First-principles data

crystal & system & method & remark & lower limit of log10 of the uptake rate on W(110) over that on TiO2 (150 °C) & lower limit of log10 of the uptake rate on W(110) over that on TiO2 (250 °C) & lower limit of log10 of the uptake rate on W(110) over that on TiO2 (350 °C) & upper limit of log10 of the uptake rate on W(110) over that on TiO2 (150 °C) & upper limit of log10 of the uptake rate on W(110) over that on TiO2 (250 °C) & upper limit of log10 of the uptake rate on W(110) over that on TiO2 (350 °C) \\
\hline
bare W(110) versus amorphous TiO2 with 4.1 OH per nm² & initial uptake of tetrakis(dimethylamido)hafnium after the inhibitor butanal (100 Pa; a layer with a one-molecule gap in each cell wherever it stays), precursor at 10 Pa & transition-state theory on optB88-vdW//r²SCAN+rVV10 (no better than guessing on published processes) & r2SCAN+rVV10 missed its lab check on sticking probabilities; first steps on ideal surfaces, not a film's selectivity; one patch of a glass that a learned potential made; the limits are for a further step that takes 1 s or no time; this approach missed its lab check on selectivity; uptake on TiO2 is rough; uptake on W(110) may be too high & -5.0 & -6.1 & -6.8 & -2.7 & -4.3 & -5.3 \\